With PET-OMat-S (machine-learned potential), we obtain for VPt5Ag2 in I4/mmm an energy of formation of -0.2 eV/atom. With HSE, we obtain for SnTi2S2Se4 in P3m1 (remark: doubtful: it includes the strain energy of another functional's geometry) an energy of formation of -1.0 eV/atom.